Calculated properties

compound  space group  theory  lowest optical phonon frequency at Γ (imaginary shown as negative) [cm^-1]
Ni4Cr  I4/m  MEAM (force field)  199.3